Calculated properties

* hydrogenated amorphous silicon carbonitride (SiCN:H) with 21% H (modelled as Si46N32C26H28), reaction Si-C + H2O → Si-OH + H-C of one molecule with one Si-C bond, at one 1.91 Å bond picked for a low product, with the attacked Si bonded to 2 N and 2 C, and the leaving C to 1 H and 3 Si at angles of 84°, 114° and 122° to the bond: r2SCAN on r2SCAN+rVV10 geometries (remark: the same calculation in r2SCAN+rVV10 missed its lab check on reaction energies; the glass is a bond-switching model; this glass's gap and easiest reactions may be those of defects) reaction energy relative to the gas-phase molecule and the pristine glass (negative = exothermic) -1.61 eV
* NH$_{2}$/NH-terminated amorphous Si$_{3}$N$_{4}$ (4.3 NH$_{2}$/nm², 4.3 NH/nm²), reaction [C2H2N3]* + Ru(tmm)(CO)3 → [C2H2N3]Ru(tmm)(CO)2* + CO (Ru(tmm)(CO)3 = tricarbonyl(trimethylenemethane)ruthenium) at a full inhibitor layer of 1,2,4-triazole (bound by triazole + NH2* → C2H2N3* + NH3; 3.4 per nm²), less one molecule per cell,, 1.16 nm² cell: r2SCAN+rVV10 (remark: not checked against measurements; its edge-sharing tetrahedra may be unusually reactive; one patch of a glass that a learned potential made; the slab has a lower form) reaction energy from the separated reactants to the adsorbed products 0.21 eV
* bond scission of adsorbed OBO that gives BO* and O* on rhodium (111): rev-vdW-DF2 (remark: not checked against measurements) surface reaction energy ΔE, each adsorbate in its own cell 0.48 eV
* clean (110) surface of tungsten, reaction C11H19O2* + H2O → Hthd + OH* at a full inhibitor layer of 2,2,6,6-tetramethyl-3,5-heptanedione (enol) (bound by Hthd → C11H19O2* + ½ H2; 1.3 per nm²), 1.48 nm² cell: RPBE//r2SCAN+rVV10 (remark: r2SCAN+rVV10 missed its lab check on layers' densities and losses) reaction energy from the separated reactants to the adsorbed products 0.62 eV, overall reaction energy, separated reactants to separated products -0.36 eV, ΔE$_{rxn}$ (separated reactants → separated products, surface annealed) -0.46 eV, energy cost of desorbing the volatile by-product -0.98 eV
* the reaction CH2CH* → CH2C* + H* on Ru/Si-terminated CsCl-type RuSi(110): rev-vdW-DF2 (remark: not checked against measurements) surface reaction energy ΔE, each adsorbate in its own cell 0.04 eV
* amorphous HfO2 with 6.7 OH per nm², reaction [C2H3O2]* + Ru(tmm)(CO)3 → [C2H3O2]Ru(tmm)(CO)2* + CO (Ru(tmm)(CO)3 = tricarbonyl(trimethylenemethane)ruthenium) at a full inhibitor layer of acetic acid (bound by AcOH + OH* → C2H3O2* + H2O; 6.7 per nm²), less one molecule per cell,, 1.19 nm² cell: r2SCAN+rVV10 (remark: not checked against measurements; one patch of a glass that a learned potential made) reaction energy from the separated reactants to the adsorbed products 0.58 eV, overall reaction energy, separated reactants to separated products 0.77 eV
* chlorine-covered silicon (001) 2×1 surface, reaction C (second layer) + Si (top layer) → C (top layer) + Si (second layer) (direct exchange between the top two layers; the two bonded atoms swap places directly, with no adatom or vacancy to help), 2.36 nm² cell: rev-vdW-DF2//r2SCAN+rVV10 (remark: not checked against measurements) reaction energy 1.24 eV
* HI_ad → H_ad + I_ad on RhSi(011) (MnP-type, Si-terminated, axes b < a < c): optB88-vdW//rev-vdW-DF2 (remark: not checked against measurements) surface reaction energy ΔE, each adsorbate in its own cell -1.28 eV
* the reaction Al(N(CH3)2)3* + ScI3* → Al(N(CH3)2)3I* + ScI2* on Al/Sc-terminated Al3Sc(111): r2SCAN+rVV10//rev-vdW-DF2 (remark: this method puts whole depositions too far uphill) surface reaction energy ΔE, each adsorbate in its own cell 0.95 eV
* reaction Mo((CH3)3CN)2* → Mo(CH3C(CH2)(CH3)N)((CH3)3CN)* + H* on Si-terminated hexagonal MoSi2(10-11): r2SCAN+rVV10//rev-vdW-DF2 (remark: this method puts whole depositions too far uphill) surface reaction energy ΔE, each adsorbate in its own cell -0.23 eV
* amorphous TiO$_{2}$ with 4.1 OH/nm², reaction O-H* + Ti(NMe2)4 → O-Ti(NMe2)3* + HNMe2 (Ti(NMe2)4 = tetrakis(dimethylamido)titanium) at a full inhibitor layer of butanethiol (bound by BuSH + OH* → C4H9S* + H2O; 2.7 per nm²), 1.46 nm² cell: optB88-vdW//r2SCAN+rVV10 (remark: not checked against measurements; a surface atom is drawn up, over an unknown barrier; one patch of a glass that a learned potential made; the separated products may be too high) overall reaction energy, separated reactants to separated products -0.84 eV
* the reaction CH3O* → CH3* + O* on Al-terminated θ-CuAl2(001): rev-vdW-DF2 (remark: not checked against measurements) surface reaction energy ΔE, each adsorbate in its own cell -1.47 eV